We ran PBEsol ΔSCF on r2SCAN+rVV10 geometries on a surface Ru atom (bonded to 9 Ru, and to C of the adsorbate; level with the adsorbate-free surface's top heavy atom; one of 2 alike) beside reacted W(CO)6 (split into C5O5W (on Ru) and CO (on Ru)) on bare Ru(0001) (coverage 0.99 per nm²) (remark: its lab check passed, but had no case like this; other products may be lower) and found that its Fermi-referenced Ru 3d5/2 XPS binding energy calibrated to a single measured peak is 279.62 eV and its Ru 3d5/2 binding energy shift relative to the substrate peak is -0.37 eV.